Computed values

(10-1)-oriented C4H6CdClN3O3S surface (P-1), terminated by O (out of OH), with H (out of HS), S (out of HS), CO2H, H (out of OH) and C beneath, from the bulk band edges by HSE06 hybrid DFT → CBM depth below vacuum 2.26 eV
(10-1)-oriented N6 Sc5 Y1 surface (C2/m), N6 Sc5 Y1-terminated, with N6 Sc5 Y1 beneath by r2SCAN meta-GGA → surface energy σ 1.27 J m-2